r2SCAN + Boltzmann transport with electron-phonon scattering run on orthorhombic molybdenum nickel boride, lattice parameters a < b < c (remark: this method missed its lab check on Hall coefficients for a constant mean free path; may not be converged) finished: ordinary weak-field Hall coefficient at 295 K (negative if electron-like) (field along a) = 8.10 ×10⁻¹⁰ m³/C, ordinary weak-field Hall coefficient at 295 K (negative if electron-like) (field along b) = -4.69 ×10⁻¹⁰ m³/C, ordinary weak-field Hall coefficient at 295 K (negative if electron-like) (field along c) = 4.96 ×10⁻¹⁰ m³/C, ordinary weak-field Hall coefficient at 295 K (negative if electron-like) (averaged over directions) = 2.79 ×10⁻¹⁰ m³/C, phonon-limited Hall mobility at 295 K (from the means over directions) = 12 cm²/(V s)
r²SCAN run on cubic Sc2O3 in Ia-3, F on O's site next to a vacancy of O, in its lowest form at each charge (remark: the supercell may bias an open shell's anisotropy; not checked against measurements) finished: lowest principal value of the elastic dipole (positive if it expands the crystal) (charge 0) = 0.8 eV, middle principal value of the elastic dipole (positive if it expands the crystal) (charge 0) = 2.7 eV, highest principal value of the elastic dipole (positive if it expands the crystal) (charge 0) = 5.5 eV
r²SCAN run on wurtzite aluminum nitride, H_i–Ga_Al, charge +1, Cs symmetry, local vibrational mode: the only one, mainly a stretch of N-H (remark: the structure may be metastable in r2SCAN) finished: harmonic wavenumber = 3582 cm-1, harmonic wavenumber (D in place of the defect's H) = 2606 cm-1, harmonic wavenumber (¹⁵N in place of ¹⁴N at an N 1.01 Å from the defect's H) = 3576 cm-1
binary-encounter-Bethe (BEB) theory on Hartree-Fock orbitals with an ωB97M-V threshold run on gaseous AuMe(CO), name: carbonyl(methyl)gold (remark: not checked against measurements; Hartree-Fock's electronic state may differ from DFT's) finished: total electron-impact ionization cross section at 10 eV = 0.0887 Å², total electron-impact ionization cross section at 12 eV = 0.415 Å², total electron-impact ionization cross section at 15 eV = 1.43 Å², total electron-impact ionization cross section at 20 eV = 3.65 Å², total electron-impact ionization cross section at 30 eV = 7.12 Å², total electron-impact ionization cross section at 50 eV = 10.2 Å²
LAK on r2SCAN geometries run on low-density amorphous structure of InGaZnO4 at 5.53 grams per cubic centimetre, O atom (neighbours Zn at 1.98 Å (which has 4 O), In at 2.06 Å (5 O), In at 2.07 Å (5 O), In at 2.48 Å (6 O); 2.63 Å from the defect) at an O vacancy holding one H (charge +1; as H on metal; the missing O was bonded to 3 In and 1 Ga; nearest metals Ga at 1.9 Å, In at 2.2 Å, In at 2.4 Å, In at 2.6 Å and Zn at 3.3 Å) (remark: such values missed their lab check; a learned potential made the glass; includes a lasting rearrangement of the glass) finished: quadrupole coupling C_Q of ¹⁷O = 2.99 MHz, field-gradient asymmetry η = 0.40
r2SCAN + SOC run on Lu3Pd4 in R-3, #148, DFT-r2SCAN optimised crystal structure finished: ballistic conductance per area (across the (0001) plane) = 0.328 ×10¹⁵ S/m², ballistic conductance per area (across the (10-10) plane) = 0.331 ×10¹⁵ S/m², ballistic conductance per area (across the (11-20) plane) = 0.336 ×10¹⁵ S/m², ballistic conductance per area (across the (10-11) plane) = 0.331 ×10¹⁵ S/m²
r2SCAN-D4//rev-vdW-DF2 run on solid Zn(C10H20N3S2)2 (C10H20N3S2 has SMILES CCN(CC)C(=S)N=C([S-])N(CC)CC), molecular crystal, space group P21/c, Z = 4 in the primitive cell (remark: the same calculation in rev-vdW-DF2 missed its lab check on differences between like compounds) finished: static sublimation energy (no vibrations) = 182.1 kJ/mol, sublimation enthalpy at 298 K (estimated as the static energy minus 2RT) = 177.1 kJ/mol, D4 dispersion part of the static sublimation energy = 110.9 kJ/mol
harmonic transition-state theory on rev-vdW-DF2 run on reaction Ti(CH3)Cl3* + Si* → Ti(CH3)Cl2* + SiCl* on Si-terminated C54-TiSi2(111) (remark: this method missed its lab check on barriers; a pose that displaces a surface atom is lower; the barrier may be too low, as DFT didn't follow the whole path) finished: log10 of the backward rate constant in s⁻¹ (300 °C, per site at unit coverages) = 9.2
ωB97M-V//ωB97X-D3(BJ) run on gas-phase dissociation c-C2H4O⁺ → C2H3O⁺ (SMILES [CH]1CO1) + H, parent molecule: ethylene oxide (remark: not checked against measurements) finished: dissociation energy at 0 K = 1.49 eV
RPBE on r2SCAN geometries run on W in Im-3m, Se on W's site at the coherent twin boundary on (112) (remark: not checked against measurements) finished: segregation energy (on the site nearest the fault plane, negative if bound) = -0.182 eV, segregation energy (on the lowest site near the fault, negative if bound) = -0.527 eV
HSE06-D3//r2SCAN+rVV10 run on Ta(NtBu)(NEt2)3 adsorbed on bare monoclinic ZrO2(-111), coverage 0.56 per nm², reacted: split into TaC12H29N3 (on O and Zr) and C4H10N (on Zr), 1 Ta-N bond opened (remark: not checked against measurements; other products may be lower) finished: reactive adsorption energy from the gas (negative if exothermic) = -3.37 eV
RPBE run on the Si vacancy on Si-terminated MnP-type NiSi(011), ideal cut, lowest-energy termination (remark: the same calculation in r2SCAN missed its lab check on pure metals' adatoms; a lower path may exist) finished: migration barrier (across [100]) = 1.31 eV, activation energy of diffusion, formation plus migration (across [100], stoichiometric crystal at 300 °C) = 1.78 eV